Calculated properties

[r²SCAN+rVV10] monoclinic CsDy(C₂O₄)(SO₄)·H₂O (P2₁/c, monoclinic) (remark: 4f levels left out): hydrostatic pressure coefficient of the energy gap = -36.7 meV/GPa, calculated bandgap volume deformation potential αV = 1.44 eV, calculated aV (lowest direct gap) = 1.44 eV, inverse volume compressibility = 39.2 GPa
[r²SCAN+rVV10] orthorhombic VSnS₃ (Pnma, orthorhombic): avg. Bader vol. (Sn) = 20.5 Å^3, avg. Bader vol. (V) = 9.3 Å^3, avg. Bader vol. (S) = 23.6 Å^3
[DFT-r2SCAN] hexagonal Mn₄Zr₂P₃ (P-62m, hexagonal): magnetic moment = 0.00 μB/atom
[DFT-r2SCAN] orthorhombic PdRu₆Nb₅ (Immm, orthorhombic): avg. Bader charge (Nb) = 1.27 e, avg. Bader charge (Ru) = -0.96 e, avg. Bader charge (Pd) = -0.58 e
[DFT-r2SCAN] cubic AgCu₄Yb (F-43m, cubic): avg. Bader vol. (Yb) = 14.4 Å^3, avg. Bader vol. (Cu) = 13.7 Å^3, avg. Bader vol. (Ag) = 19.0 Å^3
[r²SCAN+rVV10] trigonal InPbNaCl₆ (P-31c, trigonal): V/N = 27.0 Å³/atom
[DFT-r2SCAN] P2Te2O9 (Cc): bulk modulus B = 60 GPa
[r²SCAN+rVV10] GaSeI (Pca21): mean energy of the filled iodine 5p states measured from the valence band edge = -1.36 eV